First-principles data

At the r²SCAN+rVV10 level, NpOCl4 (I4/m) shows a ΔH_f of -1.94 eV per atom.